* CH$_3$OH* → CH$_3$O* + H* on Rh(111) precovered with 11.9 O/nm², 1.01 nm² of surface per periodic cell: harmonic transition-state theory on optB88-vdW//rev-vdW-DF2 (remark: the same calculation in rev-vdW-DF2 missed its lab check on clean surfaces' barriers) log10 k$_{fwd}$ (s⁻¹) at 200 °C -1.1, log10 k$_{fwd}$ (s⁻¹) at 300 °C 1.4, log10 k$_{fwd}$ (s⁻¹) at 400 °C 3.1, base-10 logarithm of the per-site reverse rate constant in s⁻¹ at 300 °C and unit coverages 11.0, log10(reaction probability per collision from the gas) at 300 °C, site blocking by the layer ignored -8.1